Calculated properties

PBEsol gives Ga4AlN2As3 (R3m, No. 160) (using the Ga4AlN2P3 cell parameters) a lowest Γ-point phonon frequency excluding acoustic modes (imaginary reported as negative) of 35.09 1/cm.